Computed values

Compound; Symmetry; System; Functional; Remark; Result
PbHg₃Te₄; Amm2, #38; -; DFT (PBEsol); -; volume per atom 37.3 Å³/atom
MgCd₂HgS₄; I4̄2m, #121; +1.6% uniaxial strain along [100]; vdW-DF3-opt2; -; "hole eff. mass (directional harmonic avg.) 0.357 m0; strain energy per atom 0.509 meV atom⁻¹; applied uniaxial stress (σ > 0 for tension) 0.426 GPa"
Ti₃Zr₃VBi₂; P6̄2m, #189; on the lattice of Hf3Zr3VBi2; DFT (PBEsol); -; density of states N(E) averaged over approximately E_F ± 0.2 eV 1.020 states/eV per atom
SrPbH2O2ClBr; P3m1; -0.8% uniaxial strain along [11-20]; DFT (PBEsol); -; CBM effective mass 0.46 m0
Mn₄Co₃Pd; P4/mmm, #123; -; DFT-LDA; doubtful: it relaxed to a cell whose proportions differ from the given one's by over 8%; ΔH_f 0.14 eV/atom
Fe₄N₃; I4/mmm, #139; -; DFT (PBEsol); -; volume per atom 8.5 Å³/atom
Co₅Ni₃Pt₂; Amm2, #38; -; DFT (PBEsol); -; "density of states N(E) averaged over approximately E_F ± 0.2 eV 1.024 states/eV per atom; degree of spin polarisation around E_F -67.78 %; maximum spin magnetic moment on a single atom 1.811 Bohr magnetons"
C₃H₃BrN₂O₃; P2₁/m, #11; +1% biaxial strain in the (001) plane; HSE06+D3; -; "d_max from N to its first coordination shell 1.378 angstrom; perpendicular strain ε_⊥ along the (001) normal -0.367 %"